{"compound": "MgTiZn2", "space_group": "Fm-3m", "method": "GGA-PBEsol", "lowest optical phonon at the zone centre (negative if imaginary) [cm⁻¹]": 140.3}
{"compound": "Mn3Co", "space_group": "P4/mmm", "method": "MEAM (force field)", "lowest optical phonon at the zone centre (negative if imaginary) [cm⁻¹]": 166.5}
{"compound": "Ta2Mo", "space_group": "P4/nmm", "method": "SevenNet-l3i5 (machine-learned potential)", "lowest optical phonon at the zone centre (negative if imaginary) [cm⁻¹]": 63.97}
{"compound": "Nb2VAu2", "space_group": "I4/mmm", "method": "PET-OMAD-S (machine-learned potential)", "lowest optical phonon at the zone centre (negative if imaginary) [cm⁻¹]": 89.77}
{"compound": "HfZr3VN5", "space_group": "I4mm", "method": "MACE-MPA-0 (machine-learned potential)", "remark": "not the ground state", "lowest optical phonon at the zone centre (negative if imaginary) [cm⁻¹]": 82.49}
{"compound": "In4SbSe3", "space_group": "I4/mmm", "method": "PET-MAD-S 1.6 (machine-learned potential)", "lowest optical phonon at the zone centre (negative if imaginary) [cm⁻¹]": 34.55}
{"compound": "In2V2O7", "space_group": "C2/m", "method": "r²SCAN", "lowest optical phonon at the zone centre (negative if imaginary) [cm⁻¹]": 122.1}
{"compound": "AuAsO4", "space_group": "I-4", "method": "GGA-PBEsol", "lowest optical phonon at the zone centre (negative if imaginary) [cm⁻¹]": 168.1, "mean electronic relative permittivity": 5.078, "long-wavelength refractive index (mean over directions)": 2.253, "birefringence (extraordinary less ordinary index)": -0.544}